First-principles data

With rev-vdW-DF2, we obtain for Si3H8 adsorbed on Si-terminated tetragonal MoSi2(112) precovered with 2.4 (CH3)3CN per nm² (1.65 nm² cell) (remark: this method missed its lab check on clean surfaces; the clean surface's cell may differ in width) a change in adsorption energy from the clean surface (positive if weaker) of 0.14 eV.
Calculations on Pd at the Mo(110)/α-quartz SiO2(0001) coincidence interface with O-terminated SiO2 (substituting for Mo 0.6 Å from the interface plane, one solute atom per 1.19 nm², matched at 17:6 surface cells, rotated by 4.7°, SiO2 strained by -0.9% and -4.3%) with DFT (r2SCAN) (remark: not checked against measurements; an idealized interface, with no sites tried inside the SiO2; the partner has distorted) yield a segregation energy from a substitutional site in bulk Mo (negative if bound) of -0.94 eV.